Ga2S3 in Cm, Zn substituting for Ga (site 4 of 4), 1 in 12
functional: r2SCAN
unit-cell edge length a: 16.32 Å
lattice parameter b: 3.628 Å
lattice parameter c: 9.053 Å
mean dopant-site bond length (CN = 4): 2.328 Å
volume change per atom: 0.311 %

Mo4S5SeTe2 in Pm, neutral interstitial Li atom (Li_i), 24-atom supercell, referenced to the pure elements
functional: rVV10
ΔEf: -0.84 eV

Cu3AsS4 in P-43m, As-site Ir (Ir_As), site fraction 1/4
functional: HSE06
average DOS within approximately ±0.4 eV of the Fermi level: 0.073 states/eV per atom

MoRhCo2 in P3m1
functional: PBEsol
net magnetic moment μ: 0.65 μB/atom